Calculated properties

Zn2HgMgS4 (I-42m, no. 121) was studied in derived from a search for surface states (r2SCAN+rVV10) (remark: may differ on a face or cut of like energy), where its semi-local surface gap normalised to the bulk value, Eg,surf/Eg,bulk equals 92 %.

BiYO3 (R3c, no. 161) was studied in the study of doping limits (r2SCAN, against HSE06's band edges), where its EF − EV at the p-type doping limit equals 1.21 eV.